GGA-PBE run on Hf2O8TiV (Pm), In_Hf center (site 2 of 2), on 1 of 4 sublattice sites finished: net spin moment of the cell = 0.999 μB, largest spin moment on one atom = 0.489 μB
GGA-PBEsol run on Al3Co3TaTi (P-4m2), Ti_Ta^× center, 32-atom supercell (remark: doubtful) finished: net spin moment of the cell = 0.845 μB
vdW-DF run on alpha-potassium hydrogen difluoride (I4/mcm), S_F center, on 1 of 16 sublattice sites finished: net spin moment of the cell = 1 μB, largest spin moment on one atom = 0.828 μB
GGA-PBE run on KNaSb2O6 (R3), neutral Na vacancy, 40-atom cell finished: net spin moment of the cell = 1 μB, largest spin moment on one atom = 0.057 μB